DFT results

* Tl2PbZnBr6 [P1]: r2SCAN+rVV10 electrons per atom (filled shells, Zn 3d) 10, band centre from the valence band top (filled shells, Zn 3d) -5.90 eV, electrons per atom (filled shells, Br 4p) 5.5, band centre from the valence band top (filled shells, Br 4p) -1.54 eV
* Mg2Pt3In [Cmmm, orthorhombic]: r2SCAN electrons per atom (filled shells, Pt 5d) 9.2, band centre from the Fermi level (filled shells, Pt 5d) -3.53 eV, electrons per atom (filled shells, In 5s) 1.3, band centre from the Fermi level (filled shells, In 5s) -6.83 eV, electrons per atom (filled shells, In 5p) 2.5, band centre from the Fermi level (filled shells, In 5p) -4.33 eV
* Zr3Zn2Ga4 [C2/m]: r2SCAN electrons per atom (filled shells, Ga 4p) 2.6, band centre from the Fermi level (filled shells, Ga 4p) -3.45 eV
* FeRh4Zn2Sn [P4/mmm, tetragonal]: r2SCAN electrons per atom (filled shells, Sn 5s) 1.3, band centre from the Fermi level (filled shells, Sn 5s) -8.83 eV, electrons per atom (filled shells, Sn 5p) 2.8, band centre from the Fermi level (filled shells, Sn 5p) -4.60 eV
* GeS [P4/m]: r2SCAN+rVV10 electrons per atom (filled shells, Ge 4s) 1.7, band centre from the valence band top (filled shells, Ge 4s) -6.82 eV, electrons per atom (filled shells, Ge 4p) 2.0, electrons per atom (filled shells, S 3p) 4.4, band centre from the valence band top (filled shells, S 3p) -3.32 eV
* Hf2MoRu [P4/mmm]: r2SCAN electrons per atom (filled shells, Hf 5d) 2.9, band centre from the Fermi level (filled shells, Hf 5d) -1.99 eV, electrons per atom (filled shells, Mo 4d) 5.4, band centre from the Fermi level (filled shells, Mo 4d) -1.48 eV, electrons per atom (filled shells, Ru 4d) 7.3, band centre from the Fermi level (filled shells, Ru 4d) -2.21 eV
* K2LaIO6 [Fm-3m, cubic]: r2SCAN electrons per atom (filled shells, K 3p) 6.0, band centre from the valence band top (filled shells, K 3p) -11.71 eV, electrons per atom (filled shells, La 5d) 1.3, band centre from the valence band top (filled shells, La 5d) -2.93 eV, electrons per atom (filled shells, La 4f) 0.3, band centre from the valence band top (filled shells, La 4f) -1.84 eV
* D03 YMg3 [Fm-3m, cubic]: r2SCAN electrons per atom (filled shells, Y 4d) 3.1, band centre from the Fermi level (filled shells, Y 4d) -1.41 eV